DFT results

At the r²SCAN level, TiTaC2 (R-3m) (remark: doubtful: it includes the strain energy of another functional's geometry) shows a formation energy of -0.9 eV atom⁻¹.
According to GGA-PBEsol, Ga2AlAs2Sb (P3m1) has a lowest optical phonon frequency at Γ (imaginary shown as negative) of 45.67 cm-1.
According to r2SCAN+rVV10, copper(I) aluminate (P4mm) has a calculated E_gap of 0.0 eV.
At the GGA-PBE level, BaSrCrBiO6 (F-43m) shows a DOS within ~0.2 eV of E_F of 0.551 states/eV per atom, a spin polarisation near the Fermi level of 95.29 % and a largest local spin magnetic moment μ_spin of 0.955 Bohr magnetons.